DFT results

When an Ir_Al center in corundum (Al₂O₃) (total spin moment of 3 μB in the +3 charge state and 2 μB in the +2 charge state) is calculated with DD-r²SCAN (remark: such values missed their lab check), the vertical PL energy, conduction band electron captured by the defect at q = +3 is 8.11 eV and the vertical photoionisation energy for hole release from charge state +3 is 2.04 eV.
When a Re_Ga center in wurtzite GaN (space group #186) (total spin moment of 1 μB in the +3 charge state and 2 μB in the +2 charge state) is calculated with HISS (remark: such values missed their lab check), the vertical PL energy, conduction band electron captured by the defect at q = +3 is 2.73 eV and the vertical photoionisation energy for hole release from charge state +3 is 1.33 eV.
When a nearest-neighbor Oᵢ–V_Si pair in diamond cubic Si (total spin moment of 1 μB in the +1 charge state and 0 μB in the 0 charge state) is calculated with r²SCAN (remark: a lower electronic state was found; one charge would lose its carrier to a band; such energies were too low in their lab check), the vertical PL energy, conduction band electron captured by the defect at q = +1 is 0.63 eV and the vertical photoionisation energy for hole release from charge state +1 is 0.14 eV.
We ran HSE on an Auᵢ center in monoclinic HfO₂ (space group #14) (total spin moment of 0 μB in the +1 charge state and 1 μB in the 0 charge state) (remark: one charge is never the lowest (negative U); such energies were too low in their lab check) and found that its vertical PL energy, conduction band electron captured by the defect at q = +1 is 0.44 eV and its vertical optical ionization energy, electron to the conduction band, initial charge state 0 is 2.79 eV.
When a nearest-neighbor Hᵢ–Be_Si pair in 4H-SiC (space group #186) (at the k site of the Si sublattice, magnetization 1 μB (charge state 0) and 0 μB (charge state -1), metastable geometry in charge state -1) is calculated with HISS (remark: such values missed their lab check), the vertical PL energy, conduction band electron captured by the defect at q = 0 is 2.41 eV and the vertical photoionisation energy for hole release from charge state 0 is 1.27 eV.
When As on Ga's site in zinc-blende GaAs (space group F-43m) (net spin 0 μB at charge +2 and 1 μB at charge +1) is calculated with HISS (remark: such values missed their lab check), the vertical PL energy, conduction band electron captured by the defect at q = +2 is 0.85 eV, the vertical optical ionization energy, electron to the conduction band, initial charge state +1 is 1.21 eV, the vertical transition energy for radiative hole capture, initial charge state +1 is 0.51 eV and the vertical photoionisation energy for hole release from charge state +2 is 0.87 eV.
We ran DD-r²SCAN on a nearest-neighbor V_O–Sn_Ga pair in InGaZnO₄ (space group #10) (cation-ordered structure, O site coordinated by 2 Ga + 2 Zn, average distance 1.99 Å, total magnetic moment 0 μB for q = +3 and 1 μB for q = +2, metastable configuration for q = +3) (remark: one charge is never the lowest (negative U); the pair isn't bound at some charges; such values missed their lab check) and found that its vertical PL energy, conduction band electron captured by the defect at q = +3 is 1.04 eV, its vertical optical ionization energy, electron to the conduction band, initial charge state +2 is 3.95 eV, its vertical transition energy for radiative hole capture, initial charge state +2 is 0.13 eV and its vertical photoionisation energy for hole release from charge state +3 is 3.05 eV.
We ran DD-r²SCAN on a Pb_Si center in β-Si₃N₄ (total spin moment of 1 μB in the -1 charge state and 0 μB in the -2 charge state) (remark: one charge is never the lowest (negative U); it has rearranged away from the named sites; such values missed their lab check) and found that its vertical PL energy, conduction band electron captured by the defect at q = -1 is 1.01 eV, its vertical optical ionization energy, electron to the conduction band, initial charge state -2 is 5.11 eV, its vertical transition energy for radiative hole capture, initial charge state -2 is 1.84 eV and its vertical photoionisation energy for hole release from charge state -1 is 5.94 eV.
We ran r²SCAN on a Hg_Si center in α-quartz SiO₂ (overall spin moment 1 μB when the defect charge is -1, 0 μB when it is -2, metastable arrangement when it is -1) (remark: such energies were too low in their lab check) and found that its vertical PL energy, conduction band electron captured by the defect at q = -1 is 2.66 eV, its vertical optical ionization energy, electron to the conduction band, initial charge state -2 is 4.31 eV, its vertical transition energy for radiative hole capture, initial charge state -2 is 2.29 eV and its vertical photoionisation energy for hole release from charge state -1 is 3.95 eV.
We ran HISS on a V_Hf center in hafnon (HfSiO₄) (total spin moment of 1 μB in the -3 charge state and 0 μB in the -4 charge state) (remark: one charge is never the lowest (negative U); such values missed their lab check) and found that its vertical PL energy, conduction band electron captured by the defect at q = -3 is 3.88 eV, its vertical optical ionization energy, electron to the conduction band, initial charge state -4 is 7.06 eV, its vertical transition energy for radiative hole capture, initial charge state -4 is 1.15 eV and its vertical photoionisation energy for hole release from charge state -3 is 4.32 eV.
We ran HISS on interstitial N in β-Ga2O3 (space group C2/m) (net spin 1 μB at charge +2 and 2 μB at charge +1, in a metastable form at charge +2) (remark: such values missed their lab check) and found that its vertical PL energy, conduction band electron captured by the defect at q = +2 is 1.60 eV.
We ran DD-r²SCAN on a Cu_Hf center in HfZrO₄ (space group #7) (total spin moment of 2 μB in the -1 charge state and 1 μB in the -2 charge state) (remark: such values missed their lab check) and found that its vertical PL energy, conduction band electron captured by the defect at q = -1 is 3.44 eV and its vertical optical ionization energy, electron to the conduction band, initial charge state -2 is 5.49 eV.
We ran HISS on a S_O center in m-ZrO₂ (3-coordinate O site, mean O–Zr bond length 2.09 Å, spin-only moments 1 μB (charge +3) and 0 μB (charge +2), charge +2 in a higher-lying local minimum) (remark: it has rearranged away from the named sites; one charge is never the lowest (negative U); the host also self-traps holes; such values missed their lab check) and found that its vertical transition energy for radiative hole capture, initial charge state +2 is 0.37 eV and its vertical photoionisation energy for hole release from charge state +3 is 2.68 eV.
When a nearest-neighbor V_C–Ge_C pair in C (space group #227) (total spin moment of 1 μB in the -1 charge state and 0 μB in the -2 charge state) is calculated with r²SCAN (remark: such energies were too low in their lab check), the vertical PL energy, conduction band electron captured by the defect at q = -1 is 1.95 eV, the vertical optical ionization energy, electron to the conduction band, initial charge state -2 is 2.01 eV, the vertical transition energy for radiative hole capture, initial charge state -2 is 2.35 eV and the vertical photoionisation energy for hole release from charge state -1 is 2.41 eV.
When a Ru_Ga center in zinc-blende GaP (space group #216) (total spin moment of 2 μB in the -1 charge state and 3 μB in the -2 charge state) is calculated with HISS (remark: the spin is unsure; such values missed their lab check), the vertical PL energy, conduction band electron captured by the defect at q = -1 is 0.34 eV, the vertical optical ionization energy, electron to the conduction band, initial charge state -2 is 0.72 eV, the vertical transition energy for radiative hole capture, initial charge state -2 is 1.82 eV and the vertical photoionisation energy for hole release from charge state -1 is 2.20 eV.
We ran HSE on interstitial H in Si2N2O (space group Cmc21) (net spin 1 μB at charge 0 and 0 μB at charge -1) (remark: one charge is never the lowest (negative U); such energies were too low in their lab check) and found that its vertical PL energy, conduction band electron captured by the defect at q = 0 is 0.94 eV, its vertical optical ionization energy, electron to the conduction band, initial charge state -1 is 5.69 eV, its vertical transition energy for radiative hole capture, initial charge state -1 is 0.91 eV and its vertical photoionisation energy for hole release from charge state 0 is 5.66 eV.